Calculated properties

Task: estimate the rMS-RPBEl result for a (0001)-oriented film of YbAl2Ge2 (~14 Å thick, outermost Al replaced by In) (remark: doubtful).
Answer: DOS within ~0.2 eV of EF 0.232 states/eV per atom

Task: estimate the HSEsol+SOC result for NiGe (space group P4/nmm, no. 129).
Answer: DOS within ~0.2 eV of EF 0.239 states/eV per atom and Fermi-surface average of vF 7.877 10⁵ m/s

Q: What does r2SCAN meta-GGA give for the (110) facet of LaNb2O6 (space group C2/m, no. 12) (11.0 Å thick film)?
A: The DOS within ~0.2 eV of EF is 0.214 states/eV per atom.

Task: estimate the HSE06 hybrid DFT result for Ba2CuN2 (space group I4/mmm, no. 139).
Answer: DOS within ~0.2 eV of EF 0.625 states/eV per atom

Task: estimate the vdW-DF3-opt2 result for Ti4RhAg (space group P4/mmm, no. 123).
Answer: DOS within ~0.2 eV of EF 0.606 states/eV per atom

Q: What does DFT (PBEsol) give for the (110) facet of Nb8Ni (space group I4/mmm, no. 139) (6.8 Å thick film)?
A: The DOS within ~0.2 eV of EF is 1.161 states/eV per atom.

Task: estimate the r2SCAN meta-GGA result for the (10-10) facet of Ca2Cu3Ge (space group P6_3/mmc, no. 194) (9.2 Å thick film).
Answer: DOS within ~0.2 eV of EF 0.465 states/eV per atom

Q: What does r2SCAN+SOC give for the (11-20) facet of Ba3SnN (space group P6_3/mmc, no. 194) (11.3 Å thick film)?
A: The DOS within ~0.2 eV of EF is 0.805 states/eV per atom.

Q: What does HISS give for the (100) facet of HfCoSi (space group P4/nmm, no. 129) (11.1 Å thick film)?
A: The DOS within ~0.2 eV of EF is 0.288 states/eV per atom.

Task: estimate the DFT (PBEsol) result for the (100) facet of ScMnPt2 (space group I4/mmm, no. 139) (4.1 Å thick film).
Answer: DOS within ~0.2 eV of EF 0.615 states/eV per atom, spin polarization ratio near the Fermi energy -11.00 % and highest spin moment of any atom 4.077 μB

Task: estimate the HSE06 hybrid DFT result for the (001) facet of Rh2In5 (space group C2/m, no. 12) (14.3 Å thick film).
Answer: DOS within ~0.2 eV of EF 0.371 states/eV per atom

Task: estimate the HSE06 hybrid DFT result for the (100) facet of MgZnGa (space group C2/m, no. 12) (11.3 Å thick film).
Answer: DOS within ~0.2 eV of EF 0.267 states/eV per atom

Q: What does r2SCAN meta-GGA give for the (0001) surface of D019 WIr3 (space group P63/mmc) (4.4 Å film)?
A: The DOS within ~0.2 eV of EF is 1.129 states/eV per atom.

Task: estimate the HSE06 hybrid DFT result for Sn2Si3C4Ge (space group Imm2, no. 44).
Answer: DOS within ~0.2 eV of EF 0.184 states/eV per atom

Q: What does HSE06 hybrid DFT give for a (010) film of SrRuSi2 (about 8 Å thick (on the ordered crystal's own axes), with Os for the outermost Ru)?
A: The DOS within ~0.2 eV of EF is 0.376 states/eV per atom.

Q: What does DFT (PBEsol) give for LiVTiSe4 (space group Cm, no. 8)?
A: The DOS within ~0.2 eV of EF is 0.508 states/eV per atom, the spin polarization ratio near the Fermi energy is 39.98 %, the isotropic shear modulus μ (Hill approximation) is 25.72 GPa, the Hill Young's modulus EH is 63.13 GPa, the highest spin moment of any atom is 1.381 μB and the ν_VRH is 0.227.

Task: estimate the DFT-LDA result for CoNiInSb (space group P2_1, no. 4).
Answer: DOS within ~0.2 eV of EF 0.614 states/eV per atom

Task: estimate the BEEF-vdW result for the (001) facet of CoSn4 (space group I4_1/acd, no. 142) (17.3 Å thick film) (remark: doubtful).
Answer: DOS within ~0.2 eV of EF 0.569 states/eV per atom

Q: What does DFT (PBEsol) give for the (101) surface of CuAl5 (space group P4/mmm) (8.2 Å film)?
A: The DOS within ~0.2 eV of EF is 0.365 states/eV per atom.

Task: estimate the r2SCAN meta-GGA result for the (010) facet of Ca3Cu4Si2 (space group C2/m, no. 12) (8.0 Å thick film).
Answer: DOS within ~0.2 eV of EF 0.569 states/eV per atom

Q: What does DFT (PBEsol) give for TaFe2Pt (space group I-4m2, no. 119)?
A: The DOS within ~0.2 eV of EF is 0.828 states/eV per atom, the Fermi-surface average of vF is 2.984 10⁵ m/s, the spin polarization ratio near the Fermi energy is -49.78 %, the isotropic shear modulus μ (Hill approximation) is 78.42 GPa, the Hill Young's modulus EH is 211.8 GPa and the C11 is 282.2 GPa.

Task: estimate the r2SCAN meta-GGA result for the (100) facet of MgPt2Al (space group I4/mmm, no. 139) (8.2 Å thick film).
Answer: DOS within ~0.2 eV of EF 0.353 states/eV per atom

Q: What does rVV10 give for a nanosheet of Hf3Te2 (space group I4/mmm, no. 139) (2L)?
A: The DOS within ~0.2 eV of EF is 0.544 states/eV per atom.

Task: estimate the r2SCAN meta-GGA result for the (11-20) surface of CaLaPd4Ge2 (space group P-6m2) (6.5 Å film).
Answer: DOS within ~0.2 eV of EF 0.430 states/eV per atom

Task: estimate the HSEsol result for the (10-10) surface of In5Sn (space group R32) (9.9 Å film) (remark: doubtful).
Answer: DOS within ~0.2 eV of EF 0.337 states/eV per atom

Task: estimate the HSE06 hybrid DFT result for Pt2CuZn (space group I4/mmm, no. 139).
Answer: DOS within ~0.2 eV of EF 0.256 states/eV per atom and Fermi-surface average of vF 11.02 10⁵ m/s

Q: What does OFR2 give for U2W (space group I4/mmm, no. 139)?
A: The DOS within ~0.2 eV of EF is 2.222 states/eV per atom and the Fermi-surface average of vF is 2.229 10⁵ m/s.

Task: estimate the DFT (PBEsol) result for a (100)-oriented film of Co3Si (~8 Å thick, outermost Co replaced by Fe).
Answer: DOS within ~0.2 eV of EF 1.156 states/eV per atom and spin polarization ratio near the Fermi energy -48.32 %

Task: estimate the HSE06 hybrid DFT result for the (010) facet of AgCu5 (space group Cmmm, no. 65) (5.5 Å thick film).
Answer: DOS within ~0.2 eV of EF 0.266 states/eV per atom

Task: estimate the r2SCAN+SOC result for the (11-20) facet of BaCuZn2 (space group R-3m, no. 166) (8.5 Å thick film).
Answer: DOS within ~0.2 eV of EF 0.646 states/eV per atom

Q: What does optB88-vdW give for the (100) facet of Mg7Sn (space group I4/mmm, no. 139) (8.9 Å thick film) (remark: doubtful)?
A: The DOS within ~0.2 eV of EF is 0.412 states/eV per atom.

Task: estimate the r2SCAN meta-GGA result for the (11-20) facet of Mg2Ti4CN (space group P-3m1, no. 164) (7.6 Å thick film).
Answer: DOS within ~0.2 eV of EF 0.812 states/eV per atom